{"formula": "C2/m β-Ga2O3 with 4.17% Ta-for-Ga substitution (1.6×10²¹ dopants per cm³)", "case": "neutral impurity under periodic boundary conditions, site surrounded by 6 O, cell held at the undoped r2SCAN lattice, without spin-orbit coupling", "xc": "LAK on r²SCAN geometries", "remark": "not checked against measurements", "mean energy of the second-lowest majority-spin Ta d level in the conduction band (above the valence band edge) [eV]": 5.00, "bottom of the second-lowest majority-spin Ta d level in the conduction band (above the valence band edge) [eV]": 4.86, "top of the second-lowest majority-spin Ta d level in the conduction band (above the valence band edge) [eV]": 5.25, "filling of the second-lowest majority-spin Ta d level in the conduction band [%]": 0.0, "share on Ta of the second-lowest majority-spin Ta d level in the conduction band [%]": 72}